Calculated properties

We ran DFT-r2SCAN on CuCd2ScTe4 (space group I-42m, no. 121) and found that its bulk elastic modulus is 44 GPa.
We ran DFT-r2SCAN on Nb5Sn (space group Cmmm, no. 65) and found that its bulk elastic modulus is 169 GPa.
When infinite-layer YNiO2 (space group P4/mmm, no. 123) is calculated with DFT-PBEsol, the bulk elastic modulus is 183 GPa.
When Ge9Si (space group I-4) is calculated with PET-OMAD-S (machine-learned potential), the bulk elastic modulus is 67 GPa.
When Rb2CaF2I2 (space group I4/mmm, no. 139) is calculated with DFT-r2SCAN, the bulk elastic modulus is 21 GPa.
We ran DFT-HSE06 on LaAu2Cd2 (space group I4/mmm) (on the lattice of LaAu2Zn2) and found that its bulk elastic modulus is 130 GPa.
We ran PET-OMat-S (machine-learned potential) on Ta2NbB4 (space group Immm) and found that its bulk elastic modulus is 280 GPa.
We ran MACE-MPA-0 (machine-learned potential) on Nb2NiAl3 (space group P6_3/mmc, no. 194) and found that its bulk elastic modulus is 161 GPa.
We ran PET-OMat-S (machine-learned potential) on CaCdAl4Ge2 (space group R-3m, no. 166) and found that its bulk elastic modulus is 49 GPa.
We ran SevenNet-0 (machine-learned potential) on RuPt6Ni (space group P4/mmm, no. 123) and found that its bulk elastic modulus is 240 GPa.
We ran DFT (LDA) on CaBr2 (space group Pnma) (remark: doubtful: it relaxed to a cell whose proportions differ from the given one's by over 8%) and found that its bulk elastic modulus is 25 GPa.
When FeCo4Pt (space group F-43m, no. 216) (at the lattice parameters of NbCo4Pt) is calculated with DFT-PBEsol, the bulk elastic modulus is 191 GPa.